Q: What does PET-OMat-S+D3(BJ) (machine-learned potential) give for AsGa5P3Sb (P1, No. 1)?
A: The formation enthalpy is -0.30 eV atom⁻¹.

Task: estimate the PBE+D3(BJ) result for Mo2S6W (Cm, No. 8).
Answer: a-axis lattice constant 5.466 Å, b 9.467 Å, lattice parameter c 6.279 Å, density 6.067 g/cm^3, mean distance to the closest neighbouring atom 2.401 Å and angle β between the conventional lattice vectors a and c 106.9 °